First-principles data

BiSnS2 in R-3m; DFT-r2SCAN; ΔH_f: -0.21 eV/atom
ScAuSi in P-6m2; r²SCAN+rVV10; ΔH_f: -0.81 eV/atom
SrC2 in Pa-3; DFT-PBE; ΔH_f: 0.04 eV/atom; vs measured: SrC2 (tetragonal, I4/mmm): formation enthalpy = -84.5 kJ/mol, or -0.292 eV/atom (298 K)
LiBeN in P21/c; DFT-r2SCAN; ΔH_f: -0.89 eV/atom
Fe(OH)2F in C2; BEEF-vdW; ΔH_f: -1.33 eV/atom
Sr2MnOsO6 in I4/m; r²SCAN+rVV10; ΔH_f: -2.39 eV/atom
rock salt CoO in Fm-3m; r²SCAN+U; ΔH_f: -1.23 eV/atom; vs measured: formation enthalpy = -237.9 kJ/mol (cubic, 298.15 K)
RbSnBi in P63mc, no spin; DFT-PBE; ΔH_f: -0.28 eV/atom